DFT results

| Compound | Case | Theory | Remark | Vacuum level (VL) offset of the +P face with respect to the −P face [eV] |
|---|---|---|---|---|
| freestanding (011)-oriented Hf0.5Zr0.5O2 thin film 8 cation layers thick, cut from the ferroelectric orthorhombic Pca2_1 phase | polar axis c, Hf and Zr in alternate planes, at -1.5% biaxial strain, with 1 × (OH⁻ added on the positive face and H⁺ added on the negative face) per 36 Å² cell | r2SCAN+rVV10 | not checked against measurements; sensitive to the arrangement of H | 0.92 |